Computed values

Calculations on lithium orthoarsenate (Li3AsO4) (space group P-43n) (-3% biaxial strain in the (001) plane) with DFT-PBEsol yield a conduction-band effective mass of 0.59 mₑ. With r²SCAN+D3(BJ), we obtain for C12H12N2Te2 (space group P-1) (+2.4% uniaxial strain along [001], other dimensions held) a conduction-band effective mass of 1.22 mₑ. With HISS, we obtain for C10H12As2O8S2 (space group P-1) a conduction-band effective mass of 1.28 mₑ. Calculations on NaAu3HfTe4 (space group P-43m) with TPSS yield a conduction-band effective mass of 0.14 mₑ. Calculations on Mg2Hg2ZnS5 (space group R3m) with LMBJ yield a conduction-band effective mass of 0.28 mₑ. With LAK, we obtain for Cs2LiAlH6 (space group Fm-3m) a conduction-band effective mass of 0.47 mₑ. With HSE06+D3, we obtain for C10H2Br2O2S2 (space group C2/c) a conduction-band effective mass of 3.69 mₑ. With GLLB-SC, we obtain for Y2H2BrI3 (space group P-3m1) (P-3m1 order with 20% unlike pairs) a conduction-band effective mass of 0.88 mₑ. With LMBJ, we obtain for Mg2ZnHgSSe3 (space group Pm) (at 1 GPa) a conduction-band effective mass of 0.21 mₑ. With SCAN, we obtain for cesium tetrafluoroantimonate (CsSbF4) (space group C2) a conduction-band effective mass of 1.29 mₑ. With HSE06+D3, we obtain for C6H14Se5 (space group C2) (at 3 GPa) a conduction-band effective mass of 0.84 mₑ. Calculations on Lu2ScNbO7 (space group Cmcm) with DFT-PBEsol (remark: doubtful) yield a conduction-band effective mass of 2.18 mₑ. Calculations on zinc monosulfide (ZnS) (space group P3m1) (-2.4% biaxial strain in the (11-20) plane) with DFT-HSE06 yield a conduction-band effective mass of 0.20 mₑ. When unstrained ZnS (phase not stated) is measured, the electron mass is 0.28 m_e (at Γ). With MS1, we obtain for fcc Ar (space group Fm-3m) a conduction-band effective mass of 0.58 mₑ. In experiments on Ar (Fm-3m), the electron mass is 0.45 m_e (solid, from Wannier series of CH3I impurity, impurity exciton spectra). With r²SCAN+D4, we obtain for C6H6S6 (space group P21/c) (+0.8% uniaxial strain along [010]) a conduction-band effective mass of 1.55 mₑ. Calculations on LiCdBN2 (space group I-4m2) (on the lattice of LiMgBN2) with r²SCAN+rVV10 yield a conduction-band effective mass of 0.47 mₑ. Calculations on MgBeSi2As4 (space group I-4) (-3% biaxial strain in the (001) plane) with DFT (LDA) yield a conduction-band effective mass of 0.32 mₑ. Calculations on andalusite (Al2SiO5) (+1.8% shear strain between [100] and [001]) with DFT-r2SCAN (remark: doubtful: the differences between the cells may be largely numerical noise or rounding) yield a conduction-band effective mass of 0.46 mₑ. Calculations on C8H4P2 (space group P21/c) with DFT-r2SCAN (remark: doubtful) yield a conduction-band effective mass of 1.44 mₑ. With DFT-PBEsol, we obtain for Bi2Si3O9 (space group P63/m) (-1.2% uniaxial strain along [1-100]) a conduction-band effective mass of 0.81 mₑ. With DFT-r2SCAN, we obtain for SrLaPSe (space group R3m) a conduction-band effective mass of 0.39 mₑ. With DFT-r2SCAN, we obtain for Sr4MgTe5 (space group I4/mmm) a conduction-band effective mass of 0.38 mₑ. Calculations on Ga4BAs2Sb3 (space group Imm2) with DFT-r2SCAN yield a conduction-band effective mass of 0.05 mₑ. With DFT-PBEsol, we obtain for magnesium monosulfide (MgS) (space group P63mc) a conduction-band effective mass of 0.25 mₑ. Calculations on Pb3MgS4 (space group Pmm2) with DFT-PBEsol (remark: doubtful: the gap is so narrow that the bands may be inverted) yield a conduction-band effective mass of 0.14 mₑ. Calculations on C4H6N4O3Se2 (space group P-1) with r²SCAN+D3(BJ) yield a conduction-band effective mass of 2.72 mₑ. With TASK, we obtain for BeCd3S4 (space group I-42m) a conduction-band effective mass of 0.25 mₑ. Calculations on C8H26Al2N4 (space group P-1) (-1% biaxial strain in the (001) plane) with r²SCAN+D3(BJ) yield a conduction-band effective mass of 1.09 mₑ. Calculations on orthorhombic potassium metaniobate (at 2.5 GPa) with vdW-DF2 yield a conduction-band effective mass of 0.52 mₑ. Calculations on Sc6WO12 (space group R-3) (+1.2% biaxial strain in the (0001) plane) with DFT-r2SCAN (remark: doubtful) yield a conduction-band effective mass of 5.00 mₑ. Calculations on MgAsP (space group Pna21) with DFT-HSE06 yield a conduction-band effective mass of 0.47 mₑ. With r²SCAN+D3(BJ), we obtain for C16H10ZnN4S4 (space group C2) (+2% biaxial strain in the (010) plane, other dimensions held) (remark: doubtful) a conduction-band effective mass of 2.63 mₑ.